First-principles data

r2SCAN+U predicts that LiNiO2 (C2/m) has a ρ_calc of 4.84 g/cm^3 and an energy relative to competing phases of 6 meV atom⁻¹. In the lab, LiNiO2 (R-3m) shows a density of 4.8 g/cm³.

r²SCAN predicts that Li3Pd4Be16Al (R3m, No. 160) has a rigidity modulus of 111 GPa and an E-modulus of 257 GPa.

r²SCAN predicts that the (21-30) surface of Zr5Al3C (P63/mcm) has an electron work function of 4.44 eV.

GGA-PBEsol gives B9C2N9 (R3m, No. 160) a rigidity modulus of 398 GPa and an E-modulus of 891 GPa.